Computed values

[hybrid DFT (HSE06)] Li₃HgN (lithium mercury nitride) in Pm-3m: calculated E_gap = 0.00 eV
[DFT (r2SCAN)] Ca₃SbN in Pm-3m: calculated E_gap = 0.74 eV